Simulation summary

[r²SCAN] Mn1 Nb2 Ru3 [P63/mmc]: volume = 15 Å³ per atom
[r²SCAN+rVV10] C10H10F2O4S2 [P-1]: volume = 10 Å³ per atom
[r²SCAN] B1 Ni2 Rh1 Sc1 [P4/mmm]: volume = 12 Å³ per atom
[r²SCAN+rVV10] Al1 Ba2 Se4 [P21/m]: volume = 30 Å³ per atom
[r²SCAN] C1 Ca1 Co2 P1 [Cmcm]: volume = 12 Å³ per atom
[r²SCAN] Au3 Ge4 La2 Pd1 [P4mm]: volume = 21 Å³ per atom
[r²SCAN] Co4 Sc5 Zr1 [P4/mmm]: volume = 17 Å³ per atom
[r²SCAN] Dy1 Er1 O2 Te1 [P21/m]: volume = 20 Å³ per atom
[r²SCAN] Na1 O4 Pb1 Rb3 [P21/c]: volume = 21 Å³ per atom
[r²SCAN] Ru3 Ta4 V1 [Pmmm]: volume = 16 Å³ per atom
[r²SCAN] Al2 Pd2 Y1 [P4/nmm]: volume = 18 Å³ per atom
[r²SCAN] F7 In2 Tl1 [Cmmm]: volume = 15 Å³ per atom
[r²SCAN+rVV10] BaGa2Cl8 [P2/c]: volume = 30 Å³ per atom
[r²SCAN] Co1 Mg1 Ni1 Ti1 [F-43m]: volume = 13 Å³ per atom
[r²SCAN] In5 Mo1 Zr6 [P2/m]: volume = 21 Å³ per atom
[r²SCAN+rVV10] Fr4 Hf1 S4 [I-42m]: volume = 40 Å³ per atom